First-principles data

Formula & Space group & Functional & Remark & Result & observed \\
\hline
HfO$_2$–Os$_3$Ti interface & - & r²SCAN with HSE06 band edges & a learned potential made the glass; doubtful & Schottky barrier to the valence band 3.73 eV & - \\
Im-3m W(110) on P-3m1 Sc2C(0001), fit 3 & - & r²SCAN+rVV10 & - & shortest nearest-neighbor distance across the interface 2.83 angstrom; Φ(W) − Φ(Sc$_2$C) 0.832 eV & - \\
SrAg$_2$F$_8$ & I422 & G₀W₀@r²SCAN (with r²SCAN's spin-orbit coupling added) & - & calculated minimum direct band gap (G0W0+SOC) 5.60 eV; calculated energy of the minimum direct gap above E$_g$ in G₀W₀ with SO coupling 0.15 eV & - \\
Zr$_2$Si (001) [I4/mcm] on MgF$_2$ (100) [P4$_2$/mnm] & - & r²SCAN+rVV10 & this method failed a lab check: work of separation & ideal work of separation 0.895 J m⁻² & - \\
ZrTa$_2$B$_6$(0001) surface & P6/mmm & DFT-r2SCAN & - & specific surface energy 2.97 J m⁻² & - \\
TiTa2C2 & R-3m & DFT-r2SCAN & - & bulk modulus B 262 GPa & - \\
LaN (100) [Fm$\bar{3}$m] on RbLaO$_2$ (0001) [R$\bar{3}$m], coincidence cell 2 & - & r²SCAN+rVV10 & - & ideal work of separation 0.213 J m⁻²; shortest nearest-neighbor distance across the interface 3.41 angstrom; potential step due to the interface dipole 0.712 eV & - \\
Ta$_2$W$_2$Re & I4/mmm & DFT-PBEsol & - & bulk modulus B 292 GPa & - \\
MgAl2Te4 & Fd-3m & r²SCAN+rVV10 & - & calculated E$_{gap}$ 0.97 eV & - \\
MgF$_2$ (100) [P4$_2$/mnm] on HfS$_2$ (0001) [P$\bar{3}$m1] & - & r²SCAN+rVV10 & - & ideal work of separation 0.207 J m⁻²; shortest nearest-neighbor distance across the interface 3.01 angstrom; potential step due to the interface dipole 0.301 eV & - \\
CaS (100) [Fm$\bar{3}$m] with an Y$_2$C$_3$ (100) [I$\bar{4}$3d] overlayer & - & r²SCAN+rVV10 with HSE06 band edges & this method failed a lab check: a barrier's change between two metals on one substrate & Schottky barrier to the conduction band 1.36 eV; Schottky barrier to the valence band 2.03 eV & - \\
PdSi (111) [Pnma] on CaO (100) [Fm$\bar{3}$m], coincidence cell 2 & - & r²SCAN+rVV10 & - & shortest nearest-neighbor distance across the interface 1.74 angstrom; potential step due to the interface dipole 3.22 eV & - \\
FeCoB & I4$_1$/amd & DFT-r2SCAN & - & volume 9.1 Å³/atom & - \\
GaAs (110) [F$\bar{4}$3m]/LaRhO$_3$ (001) [Pnma] heterointerface & - & r²SCAN+rVV10 with HSE06 band edges & - & valence band offset E$_v$(GaAs) − E$_v$(LaRhO$_3$) 1.03 eV; conduction band offset E$_c$(GaAs) − E$_c$(LaRhO$_3$) 0.185 eV & - \\
Al0.3125Ga0.6875As/ZnSe0.8125Te0.1875 on GaAs(110) & - & HSE06 + spin-orbit coupling & - & valence band offset E$_v$(Al$_{0.3125}$Ga$_{0.6875}$As) − E$_v$(ZnSe$_{0.8125}$Te$_{0.1875}$) 0.439 eV; calculated band gap of Al$_{0.3125}$Ga$_{0.6875}$As 1.72 eV; calculated band gap of ZnSe$_{0.8125}$Te$_{0.1875}$ 2.02 eV & - \\
Si0.5Ge0.5/Si on Si0.875Ge0.125(001) & - & HSE06 + spin-orbit coupling & - & conduction band offset E$_c$(Si) − E$_c$(Si$_{0.5}$Ge$_{0.5}$) -0.257 eV; valence band offset E$_v$(Si$_{0.5}$Ge$_{0.5}$) − E$_v$(Si) 0.463 eV; calculated band gap of Si$_{0.5}$Ge$_{0.5}$ 0.842 eV; calculated band gap of Si 1.05 eV & the interface of Si with Si0.5Ge0.5: conduction band offset 185 meV (Si0.5Ge0.5's edge is the higher, film, 298 K, strain-symmetrized superlattice, I-V transport), valence band offset 360 meV (Si0.5Ge0.5's edge is the higher, film, strained, on unstrained Si (y = 0), error 60 meV, in situ x-ray photoemission) \\